Relaxed structures from a DFT study of interstitial H at the threading edge (a-type) dislocation in AlN (P63mc)

They can include metastable forms and reference structures, such as a clean host or a free molecule. Learned potentials proposed many of the starting structures, and made any amorphous part.

The defect in the dipole's cell (Al340HN340, net moment 1 μB), relaxed in r2SCAN:
681
Lattice="26.4386 0 -0.0002 1.6211 26.9622 -0.0001 0 0 9.9566" pbc="T T T"
N 8.998 9.064 1.822
N 22.234 16.22 1.843
N 23.638 18.914 1.801
N 19.93 21.972 1.806
N 22.151 0.134 1.902
N 18.883 0.185 1.902
N 25.455 0.24 1.899
N 2.344 0.416 1.897
N 15.559 0.385 1.9
N 5.664 0.594 1.899
N 12.237 0.592 1.899
N 8.952 0.678 1.9
N 20.544 2.817 1.897
N 23.774 2.818 1.897
N 0.608 2.92 1.897
N 17.3 2.911 1.898
N 3.926 3.092 1.898
N 13.995 3.099 1.9
N 7.286 3.305 1.901
N 10.637 3.317 1.902
N 18.994 5.528 1.894
N 22.169 5.476 1.892
N 25.354 5.508 1.893
N 2.14 5.629 1.898
N 15.789 5.658 1.899
N 5.435 5.845 1.905
N 12.503 5.883 1.907
N 8.986 6.253 1.933
N 20.659 8.196 1.884
N 23.72 8.176 1.883
N 17.622 8.309 1.885
N 26.776 8.255 1.883
N 3.344 8.438 1.881
N 14.642 8.498 1.881
N 6.228 8.727 1.858
N 11.775 8.777 1.857
N 22.203 10.884 1.874
N 25.191 10.918 1.874
N 19.228 10.983 1.877
N 1.703 11.091 1.877
N 16.298 11.185 1.88
N 4.607 11.347 1.873
N 13.394 11.406 1.872
N 7.499 11.611 1.858
N 10.495 11.631 1.858
N 20.742 13.634 1.865
N 23.694 13.574 1.863
N 26.62 13.739 1.87
N 17.846 13.883 1.878
N 3.081 13.998 1.876
N 14.925 14.074 1.876
N 6.005 14.222 1.871
N 8.998 14.309 1.869
N 11.994 14.255 1.871
N 25.126 16.356 1.856
N 19.393 16.583 1.872
N 1.559 16.655 1.876
N 16.456 16.753 1.877
N 4.495 16.863 1.877
N 13.504 16.91 1.877
N 7.487 16.976 1.876
N 10.504 16.991 1.876
N 21.045 19.282 1.872
N 26.396 19.298 1.875
N 18.066 19.417 1.874
N 2.899 19.498 1.878
N 5.92 19.624 1.881
N 15.081 19.563 1.881
N 8.98 19.678 1.882
N 12.043 19.657 1.882
N 24.127 21.779 1.879
N 27.414 22.039 1.885
N 4.186 22.208 1.889
N 16.811 22.168 1.876
N 7.367 22.312 1.889
N 10.528 22.34 1.889
N 13.675 22.289 1.887
N 22.114 24.381 1.914
N 25.496 24.507 1.904
N 18.729 24.634 1.901
N 2.402 24.712 1.896
N 5.692 24.879 1.895
N 15.413 24.857 1.895
N 8.941 24.976 1.895
N 12.168 24.97 1.895
H 20.541 21.179 2.049
Al 18.907 2.004 2.476
Al 22.156 1.951 2.476
Al 25.429 2.04 2.477
Al 2.3 2.207 2.477
Al 15.611 2.187 2.477
Al 5.635 2.394 2.477
Al 12.281 2.397 2.477
Al 8.961 2.491 2.477
Al 20.57 4.62 2.477
Al 23.766 4.619 2.478
Al 0.552 4.714 2.479
Al 17.365 4.714 2.478
Al 3.825 4.878 2.482
Al 14.105 4.893 2.481
Al 7.178 5.091 2.504
Al 10.741 5.112 2.498
Al 19.104 7.327 2.481
Al 22.183 7.274 2.479
Al 25.273 7.305 2.481
Al 1.908 7.42 2.483
Al 16.058 7.455 2.483
Al 4.914 7.611 2.486
Al 13.077 7.649 2.485
Al 7.754 7.92 2.49
Al 10.266 7.953 2.495
Al 20.689 9.989 2.479
Al 23.707 9.966 2.478
Al 26.716 10.048 2.479
Al 17.703 10.108 2.48
Al 3.238 10.235 2.479
Al 14.768 10.302 2.478
Al 6.141 10.505 2.475
Al 11.869 10.55 2.475
Al 9.002 10.762 2.473
Al 22.204 12.663 2.474
Al 25.197 12.697 2.475
Al 19.232 12.771 2.477
Al 1.702 12.882 2.476
Al 16.324 12.99 2.476
Al 4.609 13.136 2.476
Al 13.406 13.193 2.476
Al 7.521 13.362 2.478
Al 10.485 13.38 2.478
Al 23.711 15.333 2.472
Al 20.724 15.404 2.474
Al 26.638 15.518 2.474
Al 17.867 15.69 2.476
Al 3.088 15.791 2.477
Al 14.935 15.866 2.477
Al 6.019 15.996 2.479
Al 11.985 16.028 2.478
Al 8.999 16.078 2.478
Al 22.226 17.943 2.46
Al 25.105 18.113 2.471
Al 1.493 18.448 2.478
Al 19.497 18.401 2.484
Al 16.529 18.54 2.48
Al 4.444 18.647 2.478
Al 13.536 18.694 2.477
Al 7.463 18.756 2.477
Al 10.506 18.77 2.477
Al 22.924 20.452 2.505
Al 25.909 21.04 2.465
Al 18.276 21.174 2.484
Al 2.64 21.269 2.469
Al 15.202 21.347 2.474
Al 5.807 21.405 2.473
Al 12.086 21.442 2.474
Al 8.955 21.463 2.474
Al 23.869 23.574 2.476
Al 20.354 23.709 2.493
Al 27.232 23.814 2.472
Al 17 23.943 2.476
Al 4.089 23.99 2.473
Al 7.337 24.1 2.474
Al 10.55 24.13 2.474
Al 13.759 24.077 2.474
Al 22.133 26.239 2.475
Al 25.449 26.315 2.474
Al 18.799 26.44 2.476
Al 2.341 26.5 2.475
Al 5.659 26.671 2.474
Al 15.473 26.65 2.475
Al 8.942 26.775 2.474
Al 12.196 26.769 2.474
N 7.722 7.835 4.344
N 10.295 7.855 4.345
N 9.005 10.732 4.33
N 23.712 15.317 4.344
N 20.704 15.371 4.349
N 22.187 17.922 4.318
N 25.088 18.102 4.339
N 18.905 2.021 4.388
N 22.156 1.968 4.388
N 25.431 2.066 4.386
N 2.302 2.236 4.387
N 15.61 2.21 4.387
N 5.641 2.423 4.391
N 12.278 2.421 4.392
N 8.963 2.514 4.392
N 20.571 4.63 4.382
N 23.766 4.632 4.382
N 0.549 4.732 4.383
N 17.369 4.726 4.384
N 3.822 4.901 4.387
N 14.11 4.91 4.388
N 7.2 5.127 4.394
N 10.732 5.14 4.395
N 19.109 7.322 4.373
N 22.184 7.273 4.373
N 25.27 7.304 4.372
N 1.895 7.414 4.37
N 16.073 7.441 4.371
N 4.885 7.588 4.364
N 13.11 7.62 4.365
N 20.686 9.976 4.367
N 23.708 9.957 4.366
N 26.722 10.036 4.366
N 17.696 10.088 4.368
N 3.245 10.216 4.366
N 14.763 10.278 4.368
N 6.147 10.477 4.356
N 11.866 10.519 4.355
N 22.201 12.647 4.359
N 19.216 12.746 4.362
N 25.207 12.682 4.359
N 1.719 12.863 4.364
N 16.309 12.964 4.368
N 4.625 13.114 4.363
N 13.393 13.171 4.364
N 7.531 13.342 4.353
N 10.479 13.36 4.353
N 26.649 15.502 4.358
N 17.849 15.658 4.367
N 3.101 15.771 4.366
N 14.923 15.847 4.368
N 6.028 15.981 4.363
N 11.977 16.014 4.364
N 9 16.066 4.362
N 19.462 18.343 4.364
N 1.485 18.43 4.365
N 16.523 18.532 4.371
N 4.442 18.638 4.37
N 13.532 18.686 4.371
N 7.463 18.752 4.37
N 10.504 18.766 4.37
N 22.877 20.546 4.358
N 25.897 21.055 4.39
N 18.297 21.196 4.368
N 2.633 21.277 4.384
N 5.804 21.413 4.38
N 12.088 21.447 4.378
N 15.207 21.352 4.379
N 8.954 21.469 4.378
N 23.863 23.602 4.401
N 20.358 23.667 4.394
N 27.229 23.841 4.389
N 4.088 24.013 4.385
N 17.007 23.962 4.388
N 7.338 24.118 4.384
N 10.552 24.145 4.383
N 13.762 24.093 4.385
N 22.127 26.25 4.395
N 25.449 26.344 4.391
N 2.343 26.532 4.387
N 18.8 26.457 4.387
N 5.663 26.699 4.387
N 15.473 26.675 4.388
N 8.945 26.797 4.387
N 12.197 26.79 4.387
Al 5.424 5.855 4.942
Al 12.518 5.89 4.939
Al 8.991 6.311 4.863
Al 9.001 9.005 4.943
Al 22.219 16.216 4.949
Al 18.88 0.212 4.963
Al 22.155 0.158 4.963
Al 25.46 0.27 4.964
Al 2.347 0.447 4.965
Al 15.556 0.413 4.963
Al 5.666 0.619 4.963
Al 12.235 0.615 4.963
Al 8.952 0.698 4.962
Al 20.544 2.836 4.963
Al 23.777 2.839 4.963
Al 0.61 2.947 4.963
Al 17.299 2.933 4.962
Al 3.926 3.12 4.961
Al 13.995 3.123 4.96
Al 7.287 3.334 4.955
Al 10.637 3.342 4.955
Al 18.999 5.537 4.962
Al 22.17 5.487 4.963
Al 25.352 5.521 4.962
Al 2.132 5.643 4.958
Al 15.8 5.667 4.957
Al 20.66 8.193 4.965
Al 23.72 8.175 4.965
Al 17.625 8.3 4.966
Al 26.774 8.252 4.966
Al 3.338 8.426 4.966
Al 14.649 8.481 4.965
Al 6.231 8.695 4.957
Al 11.772 8.739 4.957
Al 22.202 10.875 4.966
Al 25.196 10.909 4.966
Al 19.22 10.967 4.967
Al 1.713 11.075 4.966
Al 16.289 11.163 4.965
Al 4.621 11.326 4.964
Al 13.384 11.382 4.964
Al 7.513 11.583 4.962
Al 10.486 11.602 4.963
Al 20.731 13.616 4.966
Al 23.696 13.565 4.964
Al 26.632 13.724 4.965
Al 17.832 13.857 4.963
Al 3.098 13.976 4.965
Al 14.912 14.052 4.966
Al 6.02 14.202 4.966
Al 11.982 14.234 4.966
Al 8.999 14.293 4.964
Al 25.122 16.346 4.963
Al 19.383 16.548 4.962
Al 1.566 16.633 4.965
Al 16.45 16.733 4.967
Al 4.502 16.846 4.968
Al 13.497 16.893 4.968
Al 7.49 16.965 4.967
Al 10.501 16.979 4.967
Al 23.574 18.917 4.967
Al 21.026 19.277 4.956
Al 26.364 19.275 4.967
Al 18.081 19.396 4.97
Al 2.884 19.485 4.971
Al 5.915 19.619 4.97
Al 15.081 19.552 4.971
Al 8.978 19.676 4.969
Al 12.042 19.651 4.969
Al 24.134 21.777 4.977
Al 27.409 22.049 4.972
Al 4.182 22.219 4.969
Al 16.813 22.173 4.981
Al 7.366 22.321 4.967
Al 10.528 22.347 4.967
Al 13.676 22.294 4.969
Al 22.124 24.407 4.967
Al 25.5 24.537 4.967
Al 2.402 24.74 4.967
Al 18.722 24.658 4.974
Al 5.693 24.901 4.966
Al 15.412 24.878 4.968
Al 8.942 24.993 4.965
Al 12.168 24.986 4.966
Al 19.953 21.898 5.076
N 6.228 8.727 6.836
N 11.775 8.778 6.835
N 8.998 9.064 6.8
N 7.499 11.612 6.837
N 10.495 11.631 6.836
N 20.742 13.63 6.844
N 23.697 13.569 6.839
N 26.62 13.74 6.85
N 6.005 14.223 6.85
N 8.998 14.309 6.848
N 11.994 14.255 6.85
N 22.239 16.199 6.807
N 25.124 16.36 6.837
N 23.631 18.946 6.826
N 26.395 19.298 6.848
N 22.152 0.139 6.88
N 18.884 0.197 6.881
N 25.454 0.239 6.878
N 2.343 0.415 6.876
N 15.552 0.4 6.876
N 5.664 0.594 6.877
N 12.236 0.593 6.878
N 8.952 0.678 6.879
N 20.545 2.821 6.874
N 23.775 2.819 6.875
N 0.608 2.92 6.876
N 17.299 2.915 6.877
N 3.925 3.092 6.877
N 13.992 3.103 6.877
N 7.286 3.305 6.879
N 10.637 3.318 6.88
N 18.994 5.529 6.872
N 22.17 5.478 6.87
N 25.354 5.509 6.871
N 2.14 5.629 6.876
N 15.789 5.659 6.877
N 5.435 5.845 6.884
N 12.502 5.885 6.885
N 8.986 6.253 6.911
N 20.659 8.196 6.862
N 23.72 8.175 6.861
N 17.622 8.309 6.863
N 26.777 8.255 6.861
N 3.344 8.438 6.859
N 14.642 8.499 6.86
N 22.203 10.882 6.852
N 25.192 10.916 6.852
N 19.227 10.982 6.855
N 1.703 11.091 6.855
N 16.298 11.185 6.858
N 4.607 11.348 6.851
N 13.394 11.406 6.85
N 17.846 13.882 6.858
N 3.082 13.999 6.854
N 14.925 14.075 6.855
N 19.396 16.579 6.861
N 1.559 16.655 6.855
N 16.457 16.754 6.856
N 4.494 16.864 6.855
N 13.504 16.91 6.856
N 7.487 16.976 6.854
N 10.504 16.991 6.855
N 21.073 19.244 6.866
N 18.075 19.417 6.854
N 2.897 19.498 6.857
N 5.919 19.624 6.859
N 15.083 19.562 6.861
N 8.98 19.678 6.86
N 12.044 19.656 6.861
N 24.072 21.767 6.897
N 19.949 22.005 6.907
N 27.396 22.032 6.878
N 4.181 22.206 6.87
N 16.821 22.161 6.876
N 7.366 22.311 6.868
N 10.529 22.34 6.868
N 13.678 22.287 6.869
N 22.114 24.402 6.89
N 25.49 24.504 6.885
N 2.399 24.709 6.876
N 18.711 24.682 6.878
N 5.691 24.878 6.873
N 15.414 24.858 6.876
N 8.941 24.976 6.873
N 12.169 24.97 6.874
Al 23.715 15.325 7.446
Al 20.728 15.399 7.448
Al 22.243 17.913 7.421
Al 25.1 18.123 7.443
Al 19.519 18.412 7.437
Al 22.671 20.461 7.412
Al 25.858 21.028 7.439
Al 18.374 21.192 7.422
Al 2.629 21.267 7.448
Al 15.215 21.346 7.448
Al 23.843 23.575 7.447
Al 20.332 23.705 7.422
Al 17.014 23.944 7.442
Al 22.131 26.245 7.448
Al 18.792 26.462 7.447
Al 18.909 2.011 7.453
Al 22.157 1.954 7.453
Al 25.429 2.04 7.455
Al 2.299 2.206 7.456
Al 15.607 2.195 7.454
Al 5.635 2.394 7.456
Al 12.28 2.398 7.455
Al 8.961 2.491 7.455
Al 20.571 4.622 7.455
Al 23.767 4.62 7.456
Al 0.552 4.714 7.457
Al 17.365 4.717 7.456
Al 3.825 4.878 7.46
Al 14.103 4.895 7.459
Al 7.178 5.09 7.482
Al 10.74 5.113 7.476
Al 19.104 7.328 7.459
Al 22.184 7.275 7.458
Al 25.274 7.305 7.458
Al 1.908 7.419 7.462
Al 16.057 7.456 7.461
Al 4.914 7.611 7.464
Al 13.077 7.65 7.463
Al 7.754 7.919 7.468
Al 10.266 7.954 7.473
Al 20.689 9.988 7.457
Al 23.707 9.966 7.456
Al 26.717 10.047 7.458
Al 17.702 10.108 7.458
Al 3.238 10.235 7.457
Al 14.767 10.303 7.456
Al 6.141 10.505 7.453
Al 11.869 10.55 7.453
Al 9.002 10.762 7.452
Al 22.205 12.661 7.451
Al 25.199 12.694 7.453
Al 19.231 12.77 7.455
Al 1.703 12.883 7.455
Al 16.324 12.99 7.454
Al 4.609 13.136 7.454
Al 13.406 13.194 7.454
Al 7.521 13.362 7.456
Al 10.484 13.38 7.456
Al 26.637 15.521 7.452
Al 17.868 15.691 7.452
Al 3.088 15.792 7.455
Al 14.937 15.868 7.454
Al 6.018 15.996 7.457
Al 11.986 16.028 7.456
Al 8.999 16.078 7.457
Al 1.488 18.45 7.454
Al 16.541 18.547 7.45
Al 4.442 18.648 7.455
Al 13.539 18.694 7.454
Al 7.463 18.756 7.455
Al 10.507 18.77 7.455
Al 5.804 21.405 7.451
Al 12.088 21.442 7.452
Al 8.955 21.462 7.453
Al 27.223 23.811 7.45
Al 4.086 23.989 7.451
Al 7.336 24.099 7.452
Al 10.551 24.13 7.452
Al 13.762 24.076 7.451
Al 25.445 26.314 7.452
Al 2.339 26.498 7.453
Al 5.658 26.67 7.453
Al 15.475 26.653 7.451
Al 8.942 26.774 7.453
Al 12.197 26.769 7.452
N 1.896 7.413 9.349
N 16.073 7.442 9.35
N 4.885 7.588 9.342
N 13.11 7.622 9.343
N 7.722 7.835 9.322
N 10.295 7.855 9.323
N 20.686 9.976 9.345
N 23.709 9.956 9.344
N 26.723 10.034 9.344
N 17.696 10.088 9.346
N 3.246 10.215 9.344
N 14.764 10.28 9.346
N 6.147 10.477 9.334
N 11.866 10.52 9.334
N 9.005 10.732 9.309
N 22.202 12.644 9.337
N 19.215 12.745 9.34
N 25.212 12.676 9.337
N 1.72 12.863 9.342
N 16.31 12.966 9.346
N 4.626 13.114 9.342
N 13.394 13.171 9.342
N 7.531 13.342 9.332
N 10.479 13.36 9.332
N 23.724 15.298 9.322
N 20.709 15.366 9.328
N 26.651 15.503 9.335
N 17.854 15.665 9.344
N 3.101 15.771 9.344
N 14.925 15.849 9.346
N 6.028 15.981 9.342
N 11.978 16.014 9.342
N 9 16.066 9.34
N 22.234 17.859 9.287
N 25.095 18.104 9.311
N 1.483 18.431 9.345
N 19.498 18.373 9.341
N 16.537 18.533 9.348
N 4.441 18.638 9.348
N 13.537 18.685 9.349
N 7.463 18.752 9.349
N 10.506 18.766 9.349
N 18.347 21.181 9.346
N 18.906 2.03 9.366
N 22.158 1.972 9.366
N 25.431 2.065 9.364
N 2.301 2.235 9.365
N 15.606 2.22 9.366
N 5.641 2.422 9.37
N 12.278 2.422 9.37
N 8.963 2.514 9.37
N 20.572 4.633 9.36
N 23.767 4.633 9.36
N 0.549 4.731 9.361
N 17.368 4.729 9.362
N 3.822 4.901 9.365
N 14.108 4.913 9.366
N 7.2 5.127 9.373
N 10.732 5.14 9.373
N 19.109 7.323 9.351
N 22.184 7.274 9.351
N 25.27 7.304 9.351
N 22.633 20.55 9.356
N 25.834 21.038 9.367
N 2.617 21.275 9.362
N 15.219 21.347 9.356
N 5.799 21.413 9.358
N 12.091 21.446 9.356
N 8.954 21.469 9.356
N 23.835 23.605 9.378
N 20.346 23.767 9.363
N 27.217 23.836 9.367
N 4.084 24.011 9.364
N 17.018 23.965 9.366
N 7.337 24.118 9.362
N 10.553 24.144 9.361
N 13.766 24.091 9.363
N 22.129 26.268 9.374
N 25.446 26.342 9.369
N 2.341 26.529 9.366
N 18.792 26.493 9.367
N 5.662 26.698 9.366
N 15.474 26.677 9.366
N 8.945 26.796 9.365
N 12.197 26.79 9.366
Al 8.991 6.311 9.841
Al 18.882 0.226 9.941
Al 22.157 0.166 9.941
Al 25.459 0.269 9.942
Al 2.346 0.445 9.943
Al 15.548 0.429 9.943
Al 5.666 0.618 9.941
Al 12.234 0.616 9.941
Al 8.952 0.698 9.94
Al 20.546 2.84 9.942
Al 23.778 2.841 9.941
Al 0.61 2.946 9.941
Al 17.298 2.938 9.94
Al 3.925 3.12 9.94
Al 13.992 3.128 9.939
Al 7.287 3.334 9.933
Al 10.637 3.342 9.933
Al 18.999 5.538 9.94
Al 22.171 5.488 9.941
Al 25.352 5.522 9.94
Al 2.132 5.642 9.937
Al 15.799 5.669 9.935
Al 5.424 5.855 9.921
Al 12.517 5.892 9.918
Al 20.66 8.193 9.944
Al 23.72 8.175 9.944
Al 17.625 8.3 9.944
Al 26.775 8.252 9.944
Al 3.338 8.426 9.944
Al 14.649 8.482 9.944
Al 6.232 8.695 9.935
Al 11.771 8.74 9.935
Al 9.001 9.005 9.922
Al 22.202 10.873 9.945
Al 25.198 10.905 9.945
Al 19.22 10.966 9.945
Al 1.714 11.075 9.944
Al 16.29 11.165 9.943
Al 4.621 11.326 9.942
Al 13.384 11.382 9.943
Al 7.513 11.583 9.94
Al 10.486 11.602 9.941
Al 20.731 13.61 9.944
Al 23.702 13.553 9.945
Al 26.632 13.724 9.943
Al 17.834 13.859 9.941
Al 3.098 13.977 9.943
Al 14.912 14.052 9.944
Al 6.02 14.202 9.944
Al 11.982 14.235 9.944
Al 9 14.293 9.943
Al 22.235 16.176 9.942
Al 25.123 16.344 9.939
Al 19.391 16.545 9.934
Al 1.567 16.633 9.943
Al 16.452 16.732 9.945
Al 4.502 16.847 9.946
Al 13.497 16.893 9.947
Al 7.49 16.965 9.946
Al 10.502 16.979 9.946
Al 23.579 18.918 9.903
Al 26.361 19.272 9.949
Al 2.882 19.485 9.95
Al 15.086 19.548 9.948
Al 5.914 19.619 9.948
Al 8.978 19.675 9.947
Al 12.044 19.65 9.947
Al 24.055 21.773 9.917
Al 27.383 22.043 9.938
Al 19.85 22.09 9.895
Al 4.174 22.217 9.945
Al 16.814 22.173 9.938
Al 7.364 22.321 9.945
Al 10.529 22.346 9.945
Al 13.68 22.292 9.945
Al 22.128 24.44 9.943
Al 25.492 24.533 9.943
Al 2.398 24.735 9.944
Al 18.701 24.718 9.945
Al 5.691 24.9 9.944
Al 15.412 24.88 9.943
Al 8.942 24.993 9.943
Al 12.169 24.985 9.943
Al 21.096 19.131 9.952
Al 18.089 19.388 9.951
